Computed values

a-SiO2 (4.1 OH/nm²), reaction OH* + nPrCOOH → C4H7O2* + H2O (nPrCOOH = butanoic acid), A = 1.45 nm² per cell / r2SCAN+rVV10 (remark: one patch of a glass that a learned potential made; the slab has a lower form) / length of the Si-O bond created by the reaction, measured in the product: 1.65 Å